First-principles data

Q: What does r2SCAN with HSE06 band edges give for a platinum substitutional on cadmium in zinc-blende CdS?
A: The highest thermodynamically stable charge state is 1 e and the lowest stable net charge is -1 e.

Task: estimate the DD-RSH-CAM result for Be on Mg's site in MgZnSe2 (P-4m2) (an ordered alloy) (remark: a charge may not be stable; a further charge may be stable).
Answer: highest thermodynamically stable charge state 2 e and lowest stable net charge 0.00 e

Task: estimate the r2SCAN with HSE06 band edges result for a lithium substitutional on indium in Al₃InAs₄ (P-43m) (alloy with an ordered atomic arrangement) (remark: a further charge may be stable).
Answer: highest thermodynamically stable charge state 0.00 e and lowest stable net charge -2 e

Task: estimate the hybrid DFT (HSE06) result for the cobalt interstitial in InAs (remark: a lower state may be missing; a charge may not be stable; a further charge may be stable; this method missed its lab check).
Answer: highest thermodynamically stable charge state 2 e

Q: What does DD-RSH-CAM give for an aluminum substitutional on titanium in cubic TiSrO₃ (Pm-3m) (remark: this method missed its lab check)?
A: The highest thermodynamically stable charge state is 1 e and the lowest stable net charge is -1 e.